formula & symmetry & case & theory & remark & substitution energy [eV] \\
\hline
W$_4$Se$_7$Te & P3m1, no. 156 & I incorporated on the Se sublattice (site 2 of 7), sublattice concentration 1/28 & PBE & doubtful: it includes the strain energy of another functional's geometry & 2.15 \\
Zn$_3$AgTiP$_4$ & P$\bar{4}$3m, no. 215 & Te incorporated on the P sublattice, sublattice concentration 1/16 & PET-OMat-S (machine-learned potential) & - & -0.86 \\
rock-salt carborundum & - & B incorporated on the C sublattice, sublattice concentration 1/27 & PBE & doubtful: it includes the strain energy of another functional's geometry & 0.97 \\
Co$_8$GeSi$_7$ & R3, no. 146 & Pt incorporated on the Co sublattice (site 4 of 4), sublattice concentration 1/16 & AM05 & doubtful: it includes the strain energy of another functional's geometry & 0.66 \\